First-principles data

Calculations on Rh₂ZnGa₂ intermetallic (P4/mbm) with r²SCAN yield an interband ε2 (0.5 eV) of 54, an interband ε2 (0.75 eV) of 20, an interband ε2 (1 eV) of 13, an interband ε2 (1.25 eV) of 12, an interband ε2 (1.5 eV) of 11 and an interband ε2 (2 eV) of 14.
Calculations on Ba₆IrPd₂Au intermetallic (R3) with r²SCAN yield a calculated band gap of 0.00 eV.